crystal & system & method & remark & result \\
\hline
TiN(111) with a full NH adlayer extending the nitrogen sublattice & N atom (in NH3, which has no bond to the surface; bonded to 3 H; accepting an H bond from N, donating an H bond to N) of reacted NH2 (turned into NH3 (with H from the slab, with no bond to the surface)), areal coverage of 1.08 per square nanometer & RPBE ΔSCF on r2SCAN+rVV10 geometries & its lab check passed, but had no case like this; an idealized termination; other products may be lower; a charge-transfer final state, so the main line may lie higher & BE(N 1s) relative to the Fermi edge with single-line experimental calibration 399.67 eV; N 1s relative binding energy (substrate line set to zero) 2.45 eV \\
hydroxylated monoclinic HfO$_2$ (-111) facet with 2.3 terminal OH and 2.3 μ-OH groups per nm² & N atom (in C7H11NZr; bonded to 2 C and Zr, and to Hf of the surface) of the adsorbed product of the step O-H* + O-Zr(C5H5)(NMe2)2* → (O)2Zr(C5H5)(NMe2)* + HNMe2 (earlier: ZrCp(NMe2)3 binds at O-H and loses NMe2 as HNMe2), areal coverage of 0.76 per square nanometer & r2SCAN ΔSCF on r2SCAN+rVV10 geometries & its lab check passed, but had no case like this; the product may have lower forms & N 1s core-level binding energy (CLBE, from the surface's pre-adsorption vacuum level, aligned to one measured peak) 403.01 eV \\
bare AlN(10-10) & N atom (bonded to 2 C and Hf) of intact adsorbed Hf(NEtMe)4, coverage 0.59 per nm² & HSE06 ΔSCF on r2SCAN+rVV10 geometries & its lab check passed, but had no case like this; partly dissociated, with a bond stretched by over 18%; at best metastable, as a reacted form is lower & N 1s core-level binding energy (CLBE, from the surface's pre-adsorption vacuum level, aligned to one measured peak) 402.98 eV; N 1s relative binding energy (substrate line set to zero) 1.86 eV \\
hydroxyl-covered (0001) face of alpha-Al$_2$O$_3$ bearing 15.3 bridged OH groups per square nanometre & N atom (in C4H13AlN; bonded to 3 C and Al) of the adsorbed product of the step O-H* + AlH3(NEtMe2) → O-AlH2(NEtMe2)* + H2, areal coverage of 0.73 per square nanometer & PBEsol ΔSCF on r2SCAN+rVV10 geometries & its lab check passed, but had no case like this; the product may have lower forms & N 1s core-level binding energy (CLBE, from the surface's pre-adsorption vacuum level, aligned to one measured peak) 404.56 eV \\
Si(100)-(2×1), with one F on each dimer atom & N atom (in C6H18N3Ti; bonded to 2 C and Ti; one of 3 alike) of reacted Ti(NMe2)4 (split into C6H18FN3Ti (with F from the slab, with no bond to the surface) and C2H6N (on Si)), coverage 0.85 per nm² & r2SCAN ΔSCF on r2SCAN+rVV10 geometries & its lab check passed, but had no case like this; other products may be lower & N 1s core-level binding energy (CLBE, from the surface's pre-adsorption vacuum level, aligned to one measured peak) 403.71 eV \\
bare β-Si$_3$N$_4$ (10-10) surface & surface N atom (bonded to 4 Si; 1.9 Å below the adsorbate-free surface's top heavy atom) beside intact adsorbed Hf(NMe2)4, areal coverage of 0.76 per square nanometer & PBEsol ΔSCF on r2SCAN+rVV10 geometries & its lab check passed, but had no case like this; at best metastable, as a reacted form is lower; a bond of the surface opens & N 1s core-level binding energy (CLBE, from the surface's pre-adsorption vacuum level, aligned to one measured peak) 404.21 eV; N 1s relative binding energy (substrate line set to zero) 0.55 eV \\
distorted form of the adsorbate-free c-TaN(100) surface & N atom (bonded to 3 H, and to Ta of the surface) of intact adsorbed NH3, areal coverage of 0.65 per square nanometer & r2SCAN ΔSCF on r2SCAN+rVV10 geometries & its lab check passed, but had no case like this; the thin slab distorts; the surface is metastable, as it has a lower form; the slab is probably too thin, so it may be 0.4 eV off & BE(N 1s) relative to the Fermi edge with single-line experimental calibration 401.12 eV; N 1s relative binding energy (substrate line set to zero) 2.70 eV; initial-state component of the N 1s binding energy shift with respect to the substrate line 0.75 eV; N 1s final-state shift vs. the substrate line 1.95 eV \\
bare InP(110) & N atom (bonded to 2 C and Hf; one of 2 alike) of intact adsorbed Hf(NMe2)4, coverage 0.68 per nm² & PBEsol ΔSCF on r2SCAN+rVV10 geometries & its lab check passed, but had no case like this & N 1s core-level binding energy (CLBE, from the surface's pre-adsorption vacuum level, aligned to one measured peak) 403.08 eV \\